Computed values

Within PET-OMat-S (machine-learned potential), BaLiSi (P6_3/mmc) (remark: doubtful: it relaxed to a cell whose proportions differ from the given one's by over 8%) is found to have a bulk modulus B0 of 27 GPa.

Within PET-OMAD-S (machine-learned potential), CdZnSc4O8 (F-43m) is found to have a bulk modulus B0 of 152 GPa.

Fe2NiSn (F-43m) was studied in DFT (PBEsol), where its bulk modulus B0 equals 171 GPa.

Ta3Mo3Pt2 (R32) was studied in DFT (PBEsol), where its bulk modulus B0 equals 264 GPa.

Within DFT (PBEsol), MgAg5 (F-43m) is found to have a bulk modulus B0 of 94 GPa.

Within DFT (PBEsol), GePb10C (P3m1) is found to have a bulk modulus B0 of 34 GPa.

Cd3MnSe4 (R3m) was studied in PET-OMat-S (machine-learned potential) (remark: not the ground state), where its bulk modulus B0 equals 45 GPa.

Within DFT (PBEsol), MnSi2 (P6_422) is found to have a bulk modulus B0 of 207 GPa.

BaSrPtBr (P2_1/m) was studied in hybrid DFT (HSE06), where its bulk modulus B0 equals 30 GPa.

Within SOGGA, Y2NiZn (Fm-3m) is found to have a bulk modulus B0 of 80 GPa.

AgCu2AsTe4 (I-42m) was studied in DFT (PBEsol), where its bulk modulus B0 equals 57 GPa.

Within DFT (PBEsol), Sc2PtPd (P4/mmm) is found to have a bulk modulus B0 of 137 GPa.

GdIr2Ga2 (I4/mmm) was studied in DFT (r2SCAN), where its bulk modulus B0 equals 145 GPa.

Within PET-MAD-S 1.6 (machine-learned potential), Be3HgS2Se2 (Fmm2) is found to have a bulk modulus B0 of 77 GPa.

Ti4NiZn (P4/mmm) was studied in DFT (PBEsol), where its bulk modulus B0 equals 136 GPa.

Within DFT (PBEsol), TaTi3C2N2 (I4/mmm) is found to have a bulk modulus B0 of 303 GPa.

Within PET-OMat-S (machine-learned potential), RhCo7 (Fm-3m) is found to have a bulk modulus B0 of 164 GPa.

Sb2OSeS (P1) was studied in DFT (PBEsol), where its bulk modulus B0 equals 26 GPa.

NiIn2 (Fm-3m) was studied in DFT-LDA, where its bulk modulus B0 equals 103 GPa.

ScKTe2 (R3m) was studied in SevenNet-0 (machine-learned potential), where its bulk modulus B0 equals 23 GPa.

Within DFT-LDA, Hg2Zn2Se3Te (P-4m2) is found to have a bulk modulus B0 of 60 GPa.

Within DFT-LDA, PbAt2 (P6_3mc) is found to have a bulk modulus B0 of 17 GPa.

ordered La2Se1.5S1.5 (Pmc2_1) was studied in MACE-MPA-0+D3(BJ) (machine-learned potential), where its bulk modulus B0 equals 66 GPa.

ordered Sr0.25Ba0.75S (Cmmm) was studied in MACE-MPA-0 (machine-learned potential), where its bulk modulus B0 equals 44 GPa.

RuAl7 (Cmmm) was studied in DFT (PBEsol), where its bulk modulus B0 equals 116 GPa.

LiYTe2 (P-3m1) was studied in SG4, where its bulk modulus B0 equals 35 GPa.

Y2ScGaN4 (Pmmm) was studied in MACE-MPA-0+D3(BJ) (machine-learned potential), where its bulk modulus B0 equals 177 GPa.

Within PET-OMAD-S+D3(BJ) (machine-learned potential), NaMgBi (F-43m) is found to have a bulk modulus B0 of 31 GPa.

YPt3B2 (P6/mmm) was studied in PET-OMat-S (machine-learned potential), where its bulk modulus B0 equals 203 GPa.

Within PET-MAD-S 1.6 (machine-learned potential), MgScHf (P3m1) is found to have a bulk modulus B0 of 55 GPa.

Zr2AuAg (P4/mmm) was studied in DFT (PBEsol), where its bulk modulus B0 equals 126 GPa.

Within SevenNet-0+D3(BJ) (machine-learned potential), Ca2MgTeO6 (C2/m) is found to have a bulk modulus B0 of 130 GPa.